DFT results

With transition-state theory on optB88-vdW//r²SCAN+rVV10, we obtain for the reaction O-H* + Ta(NMe2)5 → O-Ta(NMe2)4* + HNMe2 (Ta(NMe2)5 = pentakis(dimethylamido)tantalum) at a full inhibitor layer of bis(dimethylamino)dimethylsilane (bound by SiMe2(NMe2)2 + H* → SiC4H12N* + C2H7N; 2.1 per nm²), less one molecule per cell, on amorphous SiO2 surface bearing 4.1 OH groups per nm² (1.45 nm² periodic slab, gas held at 10 Pa) (remark: not checked against measurements; one patch of a glass that a learned potential made; the reference layer relaxed to a lower form; the slab has a lower form; with estimated vibrations) a common logarithm of the net per-site reaction rate in s⁻¹ at 150 °C, competition from other reactions ignored of 4.1, a common logarithm of the net per-site reaction rate in s⁻¹ at 250 °C, competition from other reactions ignored of 4.1 and a common logarithm of the net per-site reaction rate in s⁻¹ at 350 °C, competition from other reactions ignored of 3.9.

With transition-state theory on ωB97M-V//r²SCAN+rVV10, we obtain for the reaction [C4H10O3Si]H* + MoO2Cl2 → [C4H10O3Si]MoO2Cl* + HCl at a full inhibitor layer of butyltrihydroxysilane (bound by Si(nBu)(OH)3 + OH* → SiC4H11O3* + H2O; 3.6 per nm²) on amorphous Al2O3 surface bearing 7.2 OH groups per nm² (1.11 nm² periodic slab, gas held at 10 Pa) (remark: not checked against measurements; an unconfirmed saddle; one patch of a glass that a learned potential made; the slab has a lower form; with estimated vibrations) a common logarithm of the net per-site reaction rate in s⁻¹ at 250 °C, competition from other reactions ignored of 0.2, a common logarithm of the net per-site reaction rate in s⁻¹ at 400 °C, competition from other reactions ignored of 0.1 and a common logarithm of the net per-site reaction rate in s⁻¹ at 550 °C, competition from other reactions ignored of 0.1.

With transition-state theory on rev-vdW-DF2//r²SCAN+rVV10, we obtain for the reaction SiMe2(nOct)(NMe2) → C12H28NSi* + H* (by C-H scission; SiMe2(nOct)(NMe2) = (dimethylamino)dimethyl(octyl)silane) on clean ruthenium (0001) surface (1.57 nm² periodic slab, gas held at 10 Pa) (remark: this method missed its lab check on sticking probabilities; assumes that the H is carried off; crowded by its periodic images) a common logarithm of the net per-site reaction rate in s⁻¹ at 150 °C, competition from other reactions ignored of 4.2, a common logarithm of the net per-site reaction rate in s⁻¹ at 250 °C, competition from other reactions ignored of 4.2, a common logarithm of the net per-site reaction rate in s⁻¹ at 350 °C, competition from other reactions ignored of 4.2 and a common logarithm of the net per-site reaction rate in s⁻¹ at 450 °C, competition from other reactions ignored of 4.1.

With transition-state theory on r²SCAN+rVV10, we obtain for the reaction Hf(NMe2)4 → C8H23HfN4* + H* (by C-H scission; Hf(NMe2)4 = tetrakis(dimethylamido)hafnium) at a full inhibitor layer of butanoic acid (bound by nPrCOOH → C4H7O* + O* + ½ H2; 4.0 per nm²), less one molecule per cell, on clean tungsten (110) surface (1.48 nm² periodic slab, gas held at 10 Pa) (remark: not checked against measurements; assumes that the H is carried off; with estimated vibrations) a common logarithm of the net per-site reaction rate in s⁻¹ at 150 °C, competition from other reactions ignored of 3.9, a common logarithm of the net per-site reaction rate in s⁻¹ at 250 °C, competition from other reactions ignored of 2.1 and a common logarithm of the net per-site reaction rate in s⁻¹ at 350 °C, competition from other reactions ignored of 0.7.

Calculations on the reaction O-H* + HfCl4 → O-HfCl3* + HCl at a full inhibitor layer of 3-hexyne (bound by hexyne + H* → C6H11*; 2.5 per nm²) on amorphous HfO2 surface bearing 6.7 OH groups per nm² (1.19 nm² periodic slab, gas held at 10 Pa) with transition-state theory on optB88-vdW//r²SCAN+rVV10 (remark: not checked against measurements; includes a rearrangement of the surface; one patch of a glass that a learned potential made; with estimated vibrations) yield a common logarithm of the net per-site reaction rate in s⁻¹ at 150 °C, competition from other reactions ignored of 0.3, a common logarithm of the net per-site reaction rate in s⁻¹ at 250 °C, competition from other reactions ignored of 2.3 and a common logarithm of the net per-site reaction rate in s⁻¹ at 350 °C, competition from other reactions ignored of 2.0.

Calculations on the reaction Mo(cht)(CO)3 → Mo(cht)(CO)2* + CO (Mo(cht)(CO)3 = tricarbonyl(cycloheptatriene)molybdenum) at a full inhibitor layer of acetic acid (bound by AcOH + NH2* → C2H3O2* + NH3; 4.3 per nm²), less one molecule per cell, on amorphous Si3N4 surface with 4.3 NH2 nm⁻² and 4.3 NH nm⁻² (1.16 nm² periodic slab, gas held at 10 Pa) with transition-state theory on optB88-vdW//r²SCAN+rVV10 (remark: not checked against measurements; its edge-sharing tetrahedra may be unusually reactive; one patch of a glass that a learned potential made; the slab has a lower form; with estimated vibrations) yield a common logarithm of the net per-site reaction rate in s⁻¹ at 150 °C, competition from other reactions ignored of -10.0, a common logarithm of the net per-site reaction rate in s⁻¹ at 250 °C, competition from other reactions ignored of -8.4 and a common logarithm of the net per-site reaction rate in s⁻¹ at 350 °C, competition from other reactions ignored of -7.2.

Calculations on the reaction Ru(EtCp)2 → C14H17Ru* + H* (by C-H scission; Ru(EtCp)2 = bis(ethylcyclopentadienyl)ruthenium) at a full inhibitor layer of acetylacetone (enol) (bound by Hacac → C5H7O2* + ½ H2; 2.7 per nm²), less one molecule per cell, on clean copper (111) surface (1.48 nm² periodic slab, gas held at 10 Pa) with transition-state theory on r²SCAN+rVV10 (remark: not checked against measurements; assumes that the H is carried off; the inhibitors move aside, over an unknown barrier; with estimated vibrations) yield a common logarithm of the net per-site reaction rate in s⁻¹ at 150 °C, competition from other reactions ignored of -8.6, a common logarithm of the net per-site reaction rate in s⁻¹ at 250 °C, competition from other reactions ignored of -7.0 and a common logarithm of the net per-site reaction rate in s⁻¹ at 350 °C, competition from other reactions ignored of -6.0.

With transition-state theory on rev-vdW-DF2//r²SCAN+rVV10, we obtain for the reaction Ru(EtCp)2 → C14H17Ru* + H* (by C-H scission, on the surface's metal atoms; Ru(EtCp)2 = bis(ethylcyclopentadienyl)ruthenium) at a full inhibitor layer of acetylacetone (enol) (bound by Hacac → C5H7O2* + ½ H2; 3.4 per nm²), less one molecule per cell, on clean (100) surface of TiN (1.78 nm² periodic slab, gas held at 10 Pa) (remark: not checked against measurements; a product has no bond to the surface, and might desorb; assumes that the H is carried off; its electronic state is in doubt; with estimated vibrations) a common logarithm of the net per-site reaction rate in s⁻¹ at 150 °C, competition from other reactions ignored of -19.0, a common logarithm of the net per-site reaction rate in s⁻¹ at 250 °C, competition from other reactions ignored of -15.5 and a common logarithm of the net per-site reaction rate in s⁻¹ at 350 °C, competition from other reactions ignored of -13.2.